Simulation summary

Calculations on trigonal NaAcPo2 (space group P-3m1, #164) with HSE06 yield a volume of 40.1 Å³/atom.
With r²SCAN+rVV10, we obtain for monoclinic Tl3PTeSe2 (space group Cm, #8) a volume of 29.2 Å³/atom.
Calculations on orthorhombic Y2MgTlPb2 (space group Immm, #71) (no spin) with r2SCAN yield a volume of 27.3 Å³/atom.
With PBEsol, we obtain for monoclinic CsKLa2O4 (space group Pm, #6) a volume of 19.7 Å³/atom.
With r2SCAN, we obtain for cubic CaScTcH6 (space group F-43m, #216) a volume of 9.2 Å³/atom.
With r²SCAN+rVV10, we obtain for tetragonal Tl4MgTe3 (space group I4/mcm, #140) a volume of 30.5 Å³/atom.
Calculations on orthorhombic MgRh3 (space group Imm2, #44) with r2SCAN yield a volume of 14.1 Å³/atom.
With PBEsol, we obtain for trigonal LuAgCdSe3 (space group P3m1, #156) a volume of 22.6 Å³/atom.
With r2SCAN, we obtain for tetragonal Na13Ac3C2P2 (space group P4/mmm, #123) a volume of 34.4 Å³/atom.
Calculations on hexagonal GaO (space group P6_3/mmc, #194) with r²SCAN+rVV10 yield a volume of 12.7 Å³/atom.
With r²SCAN+rVV10, we obtain for hexagonal NaCa3N (space group P6_3/mmc, #194) a volume of 29.8 Å³/atom.
With r2SCAN, we obtain for orthorhombic Ca2SbO3(OH)3 (space group Pmn2_1, #31) a volume of 10.7 Å³/atom.